| crystal | symmetry | case | theory | remark | result |
|---|---|---|---|---|---|
| FePt4 | I4/m | (100) surface, 6.1 Å film | PBEsol+SOC | doubtful: it includes the strain energy of another functional's geometry | surface energy 2.6 J/m² |
| BaCaPd10 | Pmmm | - | DFT (r2SCAN) | - | density of states within about 0.4 eV of the Fermi energy 0.823 states/eV per atom |
| LaIrAl3 | - | (100) thin film, ~9 Å thick, outermost Al replaced by Ge | HISS+SOC | - | calculated electronic band gap 0.0 eV |
| C49-titanium disilicide | - | Cd_{Si} (12-fold site), 1 out of 20 | SevenNet-l3i5 (machine-learned potential) | - | substitution energy 1.7 eV |
| iridium(IV) oxide | P4_2/mnm | Pt_{Ir}, 1 out of 8 | DFT (r2SCAN) | - | lattice constant a 4.495 Å; unit cell dimension c 3.162 Å; avg. dopant–NN distance (6 neighbors) 1.999 Å; relative variation of the volume per atom 0.343 % |
| YbAl2Ge2 (0001) | P-3m1 | 20.2 Å thin film | DFT (r2SCAN) | doubtful | distance between the top and bottom atomic planes of the slab 18.43 Å |
| Te3As4 | R-3m | Vac_{As}⁰ (6-fold site), cell size N_atoms = 49 | rVV10 | doubtful | density of states within about 0.4 eV of the Fermi energy 0.327 states/eV per atom |
| MgMnCu2S4 | I-42m | - | DFT-PBEsol | - | incompressibility 80 GPa |
| ordered Rb0.5K0.5AgTe (11-20) | P-3m1 | 11.8 Å thin film | DFT (r2SCAN) | - | surface energy 0.4 J/m² |
| CaCuAl (100) | Pnma | 7.0 Å thin film | GAM | doubtful: it includes the strain energy of another functional's geometry | surface energy 1.1 J/m² |
| ZrCu3 | C2/m | - | r2SCAN+D3(BJ)-ATM | - | density of states within about 0.4 eV of the Fermi energy 0.821 states/eV per atom |
| PtIn2 (311) | Fm-3m | 5.8 Å thin film | r2SCAN+SOC | doubtful: it includes the strain energy of another functional's geometry | surface energy 1.2 J/m² |
| Sc7P3 | P6_3mc | Sc_{i}⁰, supercell of 40 atoms, under scandium-rich conditions | DFT-PBEsol | - | E_f 3.1 eV |
| HfAu4Ga | Cmmm | - | DFT (r2SCAN) | - | heat of formation -0.4 eV atom⁻¹ |
| BaAuGa2 (11-20) | R-3m | 8.8 Å thin film | DFT-PBEsol | - | density of states within about 0.2 eV of the Fermi energy 0.534 states/eV per atom |
| C15 PuPt2 | - | - | DFT-PBEsol | - | density of states within about 0.4 eV of the Fermi energy 2.221 states/eV per atom; electron spin polarization in an energy window around E_F 79.70 %; maximum site-projected spin moment 4.968 μB |
| Mg2Cd4Se3Te3 | Cm | Vac_{Se}⁰ (site 2 of 3), cell size N_atoms = 36 | DFT-PBEsol | - | calculated largest spacing between adjacent energy levels near the Fermi level 1.110 eV; calculated ε(lowest unoccupied) − ε(highest occupied) 1.110 eV |
| Ga5NAs4 | Imm2 | Vac_{Ga}⁰ (next to 1 N), cell size N_atoms = 30 | DFT-PBEsol | - | density of states within about 0.4 eV of the Fermi energy 0.271 states/eV per atom |
| Rb2NaYCl6 | Fm-3m | - | DFT (r2SCAN) | - | shear modulus (VRH average) 12.41 GPa; E_VRH 31.49 GPa; elastic stiffness constant C11 48.92 GPa; elastic stiffness constant C12 9.61 GPa; elastic stiffness constant C44 9.04 GPa; Poisson's ratio ν_H in the Hill approximation 0.269 |
| Ti2RhSi2 | C2/m | - | DFT-PBEsol | - | volume per atom 15 Å3/atom |
| ordered Ta0.5Nb0.5Au2 | Cmmm | - | BEEF-vdW | - | density of states within about 0.4 eV of the Fermi energy 0.387 states/eV per atom; NbAu2–TaAu2 mixing energy (P6/mmm endmembers as reference) -2.793 meV atom⁻¹ |
| Ca2SnTe3 (11-20) | P-3m1 | 6.7 Å thin film | HISS | - | electron affinity χ 3.6 eV |
| HfSn3O8 | P2 | F_{O} (site 4 of 4), 1 out of 16 | hybrid DFT (HSE06) | - | substitution energy 1.1 eV |
| In3BiTe4 | I4/mmm | (100) surface, 6.2 Å film | hybrid DFT (HSE06) | - | calculated electronic band gap 0.0 eV |